Task: estimate the r2SCAN+rVV10 result for the indium iron iodide InFeI3 (C2/m) (remark: doubtful).
Answer: orientationally averaged effective hole mass (harmonic average) 2.749 m0